Computed values

Within HSE06//r2SCAN+rVV10, initially bare α-quartz SiO2(0001), closed by siloxane bridges, after adsorbing 2.8 HBr per nm² (1.44 nm² cell) (remark: a rebuilt layer, which a real surface needn't reach) is found to have a vacuum-level shift ΔE_vac from the unmodified surface, with the slab-interior potential as reference of -0.19 eV. initially bare β-Si3N4(10-10), after replacing 3.0 N per nm² by 3 Cl each (1.32 nm² cell) was studied in HSE06//r2SCAN+rVV10 (remark: a rebuilt layer, which a real surface needn't reach; this coverage is unstable against its neighbours, or a lower structure was missed), where its vacuum-level shift ΔE_vac from the unmodified surface, with the slab-interior potential as reference equals -0.03 eV. Within rev-vdW-DF2//r2SCAN+rVV10, a rearranged OH-bearing amorphous Al2O3 surface at an adsorbed HF coverage of 0.9 nm⁻² (surface unit cell of 1.11 nm²) (remark: a rebuilt layer, which a real surface needn't reach; one patch of a glass that a learned potential made) is found to have a vacuum-level shift ΔE_vac from the unmodified surface, with the slab-interior potential as reference of 0.06 eV. GaN(0001), with OH on three in four of the top Ga atoms and H2O on the rest, after replacing 1.0 OH per nm² by Cl (1.05 nm² cell) was studied in RPBE//r2SCAN+rVV10 (remark: the polar slab has an unscreened field; the starting surface has a lower form), where its vacuum-level shift ΔE_vac from the unmodified surface, with the slab-interior potential as reference equals 0.12 eV. the (010) surface of β-Ga2O3, hydroxylated with 5.8 terminal and 5.8 bridging OH groups per nm², following adsorption of 4.4 HCl per nm² (surface unit cell of 1.37 nm²) was studied in r2SCAN+rVV10, where its vacuum-level shift ΔE_vac from the unmodified surface, with the slab-interior potential as reference equals 1.17 eV. initially bare Si0.5Ge0.5(100), with buckled dimers (p(2×2)), after adsorbing 3.3 F per nm² (surface unit cell of 1.23 nm²) was studied in rev-vdW-DF2//r2SCAN+rVV10 (remark: one random arrangement of the alloy; r2SCAN+rVV10 missed its lab check on level shifts), where its vacuum-level shift ΔE_vac from the unmodified surface, with the slab-interior potential as reference equals 0.74 eV. initially bare diamond(100), with symmetric dimers (2×1), after adsorbing 7.9 H per nm² (1.01 nm² cell) was studied in rev-vdW-DF2//r2SCAN+rVV10 (remark: r2SCAN+rVV10 missed its lab check on level shifts; r2SCAN+rVV10's magnetism here may be an artefact), where its vacuum-level shift ΔE_vac from the unmodified surface, with the slab-interior potential as reference equals -1.49 eV. initially clean amorphous HfO2 after adsorption of 10.0 HBr/nm² (surface unit cell of 1.20 nm²) was studied in rev-vdW-DF2//r2SCAN+rVV10 (remark: a rebuilt layer, which a real surface needn't reach; one patch of a glass that a learned potential made), where its vacuum-level shift ΔE_vac from the unmodified surface, with the slab-interior potential as reference equals 0.77 eV. HF/hydroxylated m-ZrO2(-111), θ(HF) = 6.0 nm⁻², bridging OH before adsorption 4.5 nm⁻² (surface unit cell of 1.33 nm²) was studied in rev-vdW-DF2//r2SCAN+rVV10 (remark: a rebuilt layer, which a real surface needn't reach), where its vacuum-level shift ΔE_vac from the unmodified surface, with the slab-interior potential as reference equals 0.20 eV. the fluorinated (0001) surface of wurtzite ZnO (5.6 bridging fluorine atoms per nm²) after exchanging 1.8 oxygen atoms per nm² for 2 fluorine atoms apiece (surface unit cell of 1.08 nm²) was studied in HSE06//r2SCAN+rVV10 (remark: a rebuilt layer, which a real surface needn't reach; the polar slab has an unscreened field), where its vacuum-level shift ΔE_vac from the unmodified surface, with the slab-interior potential as reference equals 0.40 eV. Within r2SCAN+rVV10, hydroxyl-covered MgO(111) with a starting bridging OH coverage of 13.1 nm⁻², after HF adsorption to 6.6 nm⁻² (surface unit cell of 0.92 nm²) (remark: a rebuilt layer, which a real surface needn't reach) is found to have a vacuum-level shift ΔE_vac from the unmodified surface, with the slab-interior potential as reference of 2.10 eV. Within r2SCAN+rVV10, Si(111):H, one H on each top Si atom, after substituting F for 0.9 H per nm² (surface unit cell of 1.15 nm²) (remark: this method missed its lab check on level shifts) is found to have a vacuum-level shift ΔE_vac from the unmodified surface, with the slab-interior potential as reference of 0.20 eV. 4H-SiC(0001), with one H on each top Si atom, after replacing 6.1 H per nm² by F (surface unit cell of 0.98 nm²) was studied in RPBE//r2SCAN+rVV10 (remark: on the hexagonally stacked one of this polytype's two terraces; r2SCAN+rVV10 missed its lab check on level shifts), where its vacuum-level shift ΔE_vac from the unmodified surface, with the slab-interior potential as reference equals 1.08 eV. Within r2SCAN+rVV10, initially unpassivated InP(110) with fluorine adsorbed to an areal density of 2.7 atoms/nm² (surface unit cell of 1.47 nm²) (remark: a rebuilt layer, which a real surface needn't reach; this method missed its lab check on level shifts) is found to have a vacuum-level shift ΔE_vac from the unmodified surface, with the slab-interior potential as reference of -0.01 eV. Within r2SCAN+rVV10, hydroxylated bixbyite In2O3(111), with 3.4 bridging OH per nm², after replacing 3.4 OH per nm² by Br (1.78 nm² cell) is found to have a vacuum-level shift ΔE_vac from the unmodified surface, with the slab-interior potential as reference of 1.60 eV. Within rev-vdW-DF2//r2SCAN+rVV10, the surface of amorphous InGaZnO4, initially clean, on which O atoms at an areal density of 3.4 nm⁻² have each been replaced with 2 F (surface unit cell of 1.16 nm²) (remark: a rebuilt layer, which a real surface needn't reach; one patch of a glass that a learned potential made) is found to have a vacuum-level shift ΔE_vac from the unmodified surface, with the slab-interior potential as reference of 0.81 eV.